Calculated properties

With r²SCAN, we obtain for InAlS3 (R3c) a lattice constant a of 6.321 Å, a lattice constant c of 16.90 Å, a density of 4.054 g/cm³ and a mean distance to the nearest neighbour of 2.424 Å.

With r²SCAN, we obtain for bcc W (+0.5% uniaxial deformation along [111]) a lattice constant a of 3.170 Å, a density of 19.16 g/cm³, a mean distance to the nearest neighbour of 2.741 Å, a shortest distance from W to its first shell of neighbours of 2.741 Å, a longest distance from W to its first shell of neighbours of 2.758 Å and a mean transverse strain of -0.171 %. In the lab, unstrained W (bcc, Im-3m) shows a density of 19.27 g/cm³. In the lab, unstrained W (α, bcc, Im-3m) shows a = 3.164 Å.

Calculations on Y6BiO12 (R-3) with r²SCAN yield a lattice constant a of 9.911 Å, a lattice constant c of 9.341 Å, a density of 5.858 g/cm³ and a mean distance to the nearest neighbour of 2.176 Å.

With r²SCAN, we obtain for Pt2AgZn (P4/mmm) (6 GPa) (remark: doubtful: two programs disagree under PBEsol) a lattice constant a of 2.811 Å and a lattice constant c of 7.442 Å.

Calculations on Y2Se3 (C2/m) with r²SCAN yield a lattice constant a of 7.102 Å, a lattice constant b of 12.29 Å, a lattice constant c of 7.035 Å, a density of 4.761 g/cm³, a mean distance to the nearest neighbour of 2.845 Å and a β of the conventional cell of 109.5 °. Experiment gives Y2Se3 (Fddd) a density of 5.13 g/cm³.

Calculations on PrFe2 (Fd-3m) with GGA-PBEsol (remark: doubtful) yield a lattice constant a of 7.028 Å, a density of 9.668 g/cm³ and a mean distance to the nearest neighbour of 2.628 Å.

With GGA-PBEsol, we obtain for Ga2B3As3Sb2 (Imm2) (16 GPa) a lattice constant a of 3.392 Å, a lattice constant b of 3.605 Å, a lattice constant c of 26.63 Å, a density of 6.529 g/cm³, a mean distance to the nearest neighbour of 2.112 Å and a mean distance from the Ga site to its 4 nearest neighbours of 2.394 Å.

Calculations on MoP (Cmcm) with r²SCAN yield a lattice constant a of 3.145 Å, a lattice constant b of 8.499 Å, a lattice constant c of 4.188 Å, a density of 7.531 g/cm³ and a mean distance to the nearest neighbour of 2.394 Å. As measured, MoP (P-6m2) has a density of 7.34 g/cm³.

Calculations on alpha-YC2 (-2% uniaxial deformation along [110]) with r²SCAN yield a lattice constant a of 3.648 Å, a lattice constant c of 6.190 Å, a density of 4.553 g/cm³, a mean distance to the nearest neighbour of 1.678 Å, a shortest distance from Y to its first shell of neighbours of 2.448 Å and a longest distance from Y to its first shell of neighbours of 2.690 Å. In the lab, unstrained YC2 (CaC2 type, I4/mmm) shows a density of 4.528 g/cm³. In the lab, unstrained YC2 (tetragonal, I4/mmm) shows a = 3.663, c = 6.171 Å.

With r²SCAN, we obtain for Al4PAs3 (Pmm2) a lattice constant a of 3.979 Å, a lattice constant b of 7.959 Å, a lattice constant c of 5.618 Å, a density of 3.394 g/cm³, a mean distance to the nearest neighbour of 2.416 Å and a shortest distance from As to its first shell of neighbours of 2.448 Å.

Calculations on NiCu2Al (P4/mmm) with r²SCAN yield a lattice constant a of 3.539 Å, a lattice constant c of 3.711 Å, a density of 7.600 g/cm³ and a mean distance to the nearest neighbour of 2.503 Å.

With r²SCAN, we obtain for SrMg2As2 (C2/m) a lattice constant a of 7.638 Å, a lattice constant b of 4.411 Å, a lattice constant c of 7.420 Å, a density of 3.800 g/cm³, a mean distance to the nearest neighbour of 2.779 Å and a mean distance from Sr to its 6 nearest neighbours of 3.209 Å.

Calculations on CsCaSbCl6 (P312) with r²SCAN yield a lattice constant a of 7.069 Å, a lattice constant c of 7.680 Å, a density of 2.535 g/cm³ and a mean distance to the nearest neighbour of 2.771 Å.

Calculations on Hf4PtCu (P4/mmm) with r²SCAN yield a lattice constant a of 3.245 Å, a lattice constant c of 10.81 Å, a density of 14.19 g/cm³ and a mean distance to the nearest neighbour of 2.851 Å.

Calculations on LaSe2 (Pma2) with r²SCAN yield a lattice constant a of 8.519 Å, a lattice constant b of 4.273 Å, a lattice constant c of 8.647 Å, a density of 6.264 g/cm³ and a mean distance to the nearest neighbour of 2.931 Å.

With r²SCAN, we obtain for RhCuTe4 (P2/m) (+0.8% uniaxial deformation along [100]) a lattice constant a of 5.455 Å, a lattice constant b of 3.964 Å, a lattice constant c of 7.202 Å, a density of 7.219 g/cm³, a mean distance to the nearest neighbour of 2.621 Å and a shortest distance from Cu to its first shell of neighbours of 2.577 Å.